crystal; symmetry; theory; result
Nb4GeC2P; P-6m2; r2SCAN; "mean Bader basin volume (Nb) 12.5 Å³; mean Bader basin volume (Ge) 20.0 Å³; mean Bader basin volume (C) 11.8 Å³; mean Bader basin volume (P) 18.5 Å³"
YAg3Zn8; P3m1; r2SCAN; "nearest neighbours (Zn–Zn) 2.50 Å; nearest neighbours (Ag–Zn) 2.92 Å; nearest neighbours (Y–Zn) 2.98 Å"
C38H32O4Si4; P-1; r²SCAN+rVV10; mean electron mass 2.00 electron masses
La2Cu; Cmcm; r2SCAN; "mean Bader basin volume (La) 29.3 Å³; mean Bader basin volume (Cu) 26.8 Å³"
CaEu2YbAs2O; Immm; r2SCAN; "site moments (Eu) 6.80 μB; site moments (Yb) -0.15 μB; site moments (As) -0.07 μB"
CaNiF5; P21/c; HSE06; computed least direct gap 3.51 eV
Ca2YPd3; Cmmm; r2SCAN; "elastic constant (C11) 105 GPa; elastic constant (C12) 51.1 GPa; elastic constant (C13) 44.0 GPa; elastic constant (C22) 101 GPa; elastic constant (C23) 43.8 GPa; elastic constant (C33) 106 GPa"
La6FeGe2; P-62m; r2SCAN; "plasma frequency 1.64 eV; rms Fermi velocity 2.01 ×10⁵ m/s; resistivity times mean free path 39.7 ×10⁻¹⁶ Ω m²; lowest plasma frequency 1.28 eV; highest plasma frequency 2.19 eV; resistivity times mean free path along best axis 24.6 ×10⁻¹⁶ Ω m²"
Pd2PtAu; R3m; r2SCAN; "colour CIELAB (L*) 85; colour CIELAB (a*) 0.00; colour CIELAB (b*) 2; colour CIELAB (C*) 2"
Bi3O3(AsO4); R3m; r²SCAN shifted to the HSE06 gap; "refractive index at 589 nm (across c) 2.24; refractive index at 589 nm (along c) 2.33"
vaterite-type erbium orthoborate; C2/c; r2SCAN; "elastic constant (C44) 135 GPa; elastic constant (C55) 138 GPa; elastic constant (C66) 102 GPa; elastic constant (C15) 0.0 GPa; elastic constant (C25) -4.1 GPa; elastic constant (C35) 8.6 GPa"
Ta2Be; I4/mcm; r2SCAN; "electrons per atom (filled shells, Ta 5d) 3.9; band centre from the Fermi level (filled shells, Ta 5d) -1.79 eV"